Calculations on B_C (next to 1 Si and 3 Ti) in C5 Si3 Ti1 W1 [P3m1] (substituted fraction x = 1/20) with r2SCAN meta-GGA (remark: doubtful: the cells may differ in a second way, such as a distortion that only some of them made, so their differences needn't come from the stated change) yield a substitution energy E_sub of 1.8 eV.